| Compound | Space group | System | Theory | Remark | Overall energy of reaction per atom etched [eV] |
|---|---|---|---|---|---|
| clean SnO2(110) (rutile) | - | reaction Sn* + 4 Htfac(g) → Sn vacancy holding 4 H + Sn(tfac)4(g) (tfac = trifluoroacetylacetonate) at a top Sn atom (originally bonded to 5 O), 1.29 nm^2 surface supercell | r2SCAN+rVV10 | this method missed its lab check on which materials etch; sensitive to the slab's thickness | -1.77 |
| 5-coordinate surface site on α-AlF3(01-12) | - | reaction Al* + 3 F* + H2O(g) → Al vacancy + AlF2(OH)(g) + HF(g) at a top Al atom (originally bonded to 5 F), 1.92 nm^2 surface supercell | ωB97M-V//r2SCAN+rVV10 | r2SCAN+rVV10 missed its lab check on which materials etch | 5.90 |
| β-ZrF4 (100) surface | - | reaction Zr* + 4 F* + 2 H2O(g) → Zr vacancy + ZrF2(OH)2(g) + 2 HF(g) at a top Zr atom (originally bonded to 6 F), 1.54 nm^2 surface supercell | ωB97M-V//r2SCAN+rVV10 | r2SCAN+rVV10 missed its lab check on which materials etch | 4.49 |
| GaF3(01-12) with a single extra GaF3 formula unit | - | reaction Ga* + 3 F* + 3 C2H6(g) → Ga(C2H5)3(g) + 3 HF(g) at the added Ga atom (originally bonded to 6 F), 2.01 nm^2 surface supercell | rev-vdW-DF2//r2SCAN+rVV10 | r2SCAN+rVV10 missed its lab check on which materials etch | 5.14 |
| bulk ZrF4 | C2/c | etch reaction ZrF4(s) + 3 Htfac(g) → ZrF(tfac)3(g) + 3 HF(g) (tfac = trifluoroacetylacetonate) | HSE06-D3(BJ)//r2SCAN+rVV10 | only r2SCAN+rVV10 has a lab check's verdict | 2.04 |
| sixfold-coordinated site on ScF3(100) | - | reaction Sc* + 3 F* + 3 HI(g) → Sc vacancy + ScI3(g) + 3 HF(g) at a top Sc atom (originally bonded to 6 F), 1.62 nm^2 surface supercell | r2SCAN+rVV10 | this method missed its lab check on which materials etch; includes a rearrangement of the surface; the vacancy's form may be peculiar to r2SCAN+rVV10 | 5.19 |
| MgCl2(10-14) surface | - | reaction Mg* + 2 Cl* + 2 CH3SH(g) → Mg vacancy + Mg(SCH3)2(g) + 2 HCl(g) at a top Mg atom (originally bonded to 5 Cl), 1.56 nm^2 surface supercell | rev-vdW-DF2//r2SCAN+rVV10 | r2SCAN+rVV10 missed its lab check on which materials etch | 4.77 |
| bulk AgCl | Fm-3m | etch reaction AgCl(s) + HI(g) → AgI(g) + HCl(g) | HSE06-D3(BJ)//r2SCAN+rVV10 | only r2SCAN+rVV10 has a lab check's verdict | 1.78 |
| clean (100) surface of CoO | - | reaction Co* + 2 HCl(g) + NH3(g) → Co vacancy holding 2 H + CoCl2(NH3)(g) at a top Co atom (originally bonded to 5 O), 1.42 nm^2 surface supercell | HSE06-D3(BJ)//r2SCAN+rVV10 | not checked against measurements; a structure isn't fully relaxed | -0.92 |
| solid CaF2 | Fm-3m | etch reaction CaF2(s) + C2H6(g) → CaF(C2H5)(g) + HF(g) | r2SCAN+rVV10 | - | 7.53 |
| bulk SnF4 | I4/mmm | etch reaction SnF4(s) + 2 CH3COOH(g) → SnF2(CH3COO)2(g) + 2 HF(g) | HSE06-D3(BJ)//r2SCAN+rVV10 | only r2SCAN+rVV10 has a lab check's verdict | 1.10 |